r2SCAN run on Sr2Ni4SnGe3 (strontium nickel tin germanide) [P-4m2] finished: ratio of absorption cross-section to particle volume for a small sphere suspended in water at wavelengths of 400 to 700 nm = 28 μm²/μm³, ratio of absorption cross-section to particle volume for a small sphere suspended in water at wavelengths of 700 to 1350 nm = 5.7 μm²/μm³